| Compound | Symmetry | Case | Theory | Remark | Result | experiment |
|---|---|---|---|---|---|---|
| Ni2CuIn2 | P3m1 | - | TASK | - | DOS within ~0.2 eV of E$_F$ 0.525 states/eV per atom | - |
| Ni$_2$Pd$_3$ (010) surface | C2/c | slab thickness = 13.1 Å | r²SCAN | - | surface formation energy 1.9 J/m^2 | - |
| Ti5Si3 | P63/mcm | In substituting for Ti (15-fold site), 1 in 20 | PET-MAD-S 1.6 (machine-learned potential) | - | substitution energy 1.8 eV | - |
| TaCs2Br6(0001) | P-3m1 | 18.8 Å slab | r2SCAN+SOC | - | surface formation energy 0.1 J/m^2 | - |
| CuRh$_2$Sr$_3$ | R$\bar{3}$c | neutral native Rh interstitial (Rh$_{\mathrm{i}}$), 24-atom cell, chemical potentials of the pure elements | SevenNet-0 (machine-learned potential) | - | formation energy E$_f$ 0.5 eV | - |
| In$_4$NAs$_3$ | Amm2 | neutral antisite In on the As sublattice (In$_{\mathrm{As}}$) (site 1 of 2), 32-atom host supercell | HSE | - | DOS within ~0.4 eV of E$_F$ 0.140 states/eV per atom | - |
| SnSe2 | R-3m | sheet, 2 layers | rVV10 | - | calculated smallest direct gap 0.606 eV | bulk SnSe2 (CdI2 type (C6), P-3m1): smallest direct gap = 1.62 eV (direct transition, optical absorption) |
| Sc4HfN4 | R-3m | - | GGA-PBEsol | - | second-order elastic constant C$_{33}$ 290.7 GPa; second-order elastic constant C$_{44}$ 65.31 GPa; ν$_{VRH}$ 0.241; polycrystalline longitudinal sound velocity 7.051 km/s; aggregate shear-wave velocity V$_S$ 4.117 km/s; Debye temperature from elastic constants 583.2 K | - |
| Cu$_3$YP$_2$ (11$\bar{2}$0) surface | P$\bar{3}$m1 | slab thickness = 3.9 Å | r²SCAN | - | average nearest-neighbour interatomic distance 2.435 Å; film thickness (nucleus to nucleus) 2.594 Å; shortest interatomic contact 2.342 Å | - |
| K2CdAsH | P21/m | - | HSE | - | calculated width of the largest electronic gap close to E$_F$ 1.774 eV; calculated HOMO-LUMO energy gap ΔE$_{HL}$ 1.774 eV | - |
| CrMo$_2$VO$_6$ | R3 | Cr-site Mn (Mn$_{\mathrm{Cr}}$), on 1 of 4 sublattice sites | mBEEF | doubtful: it includes the strain energy of another functional's geometry | substitution energy 0.9 eV | - |
| Pt$_5$Y$_4$Ca (101) surface | P4/mmm | slab thickness = 13.5 Å | r²SCAN | - | surface formation energy 1.6 J/m^2 | - |
| WVTaSi$_6$ (110) surface | Fmm2 | slab thickness = 7.9 Å | HSE | - | DOS within ~0.2 eV of E$_F$ 0.335 states/eV per atom | - |
| YScTe | P4/nmm | neutral Sc-on-Y antisite, 24-atom cell | EV93 | - | DOS within ~0.4 eV of E$_F$ 0.859 states/eV per atom | - |
| Bi$_4$Sn$_2$In$_5$ (100) surface | P2/m | slab thickness = 8.3 Å | HSE | doubtful: it includes the strain energy of another functional's geometry | surface formation energy 0.3 J/m^2 | - |
| Ag$_3$Pt$_5$ | Cm | neutral O interstitial (O$_{\mathrm{i}}$), 32-atom host supercell | r²SCAN | - | maximum host-atom displacement Δr$_{max}$ 0.326 Å | - |
| ZnBeGe$_2$As$_4$ | I$\bar{4}$2m | - | HSE | - | calculated bandgap 0.5 eV | - |
| Ca2SnO4 | Pbam | V substituting for Ca, 1 in 8 | r²SCAN | - | M$_{tot}$ per cell 3 μB; highest spin magnetic moment among all atomic sites 2.370 μB | - |
| AlCr$_5$ (010) surface | Cmmm | slab thickness = 12.1 Å | N12 | doubtful: it includes the strain energy of another functional's geometry | surface formation energy 3.5 J/m^2 | - |
| montroydite (HgO) | - | - | RS-DDH | - | calculated width of the largest electronic gap close to E$_F$ 2.575 eV; calculated HOMO-LUMO energy gap ΔE$_{HL}$ 2.575 eV | band gap = 1.9 eV (montroydite) |
| Al$_7$P$_5$Sb$_2$ | Cm | Al-site Pb (Pb$_{\mathrm{Al}}$) (site 1 of 7), on 1 of 21 sublattice sites | r²SCAN | doubtful | M$_{tot}$ per cell 0.334 μB; highest spin magnetic moment among all atomic sites 0.042 μB | - |
| WZnO$_4$ | P2/c | Zn-site Co (Co$_{\mathrm{Zn}}$), on 1 of 8 sublattice sites | HLE16 | - | M$_{tot}$ per cell 3 μB; highest spin magnetic moment among all atomic sites 2.625 μB | - |
| InAl3P4 | Pm | neutral In-on-P antisite (site 1 of 4), 32-atom cell | WC | - | M$_{tot}$ per cell 1.96 μB; highest spin magnetic moment among all atomic sites 0.534 μB | - |
| Mn2SnS6 | C2/m | - | rVV10 | - | calculated HOMO-LUMO energy gap ΔE$_{HL}$ 0.000 eV | - |